Computed values

AlSb (F-43m) with O on 6.25% of the Sb sites (1.1×10²¹ cm⁻³), periodic array of neutral dopants, at the undoped r2SCAN+rVV10 lattice, site symmetry 3m, no spin-orbit coupling / r2SCAN (remark: not checked against measurements) / shift of the valence band edge on doping (aligned at the host's cores) -0.059 eV / spectral weight kept by the valence band edge 70 % / share of the valence band edge on O 0.9 % / spin splitting of the valence band edge (minority minus majority) -0.005 eV / shift of the conduction band edge on doping (aligned at the host's cores) 0.028 eV / spectral weight kept by the conduction band edge 71 %
InAlP$_{2}$:Zn (P-4m2, [Zn] = 6.8×10²⁰ cm⁻³, 6.25% of Al sites), ordered alloy, neutral dopants in a periodic supercell, undoped r2SCAN lattice parameters, without SOC / LAK on r²SCAN geometries (remark: not checked against measurements) / shift of the valence band edge on doping (aligned at the host's cores) 0.086 eV / spectral weight kept by the valence band edge 96 % / share of the valence band edge on Zn 1.7 % / shift of the conduction band edge on doping (aligned at the host's cores) 0.066 eV / spectral weight kept by the conduction band edge 99 % / share of the conduction band edge on Zn 0.8 %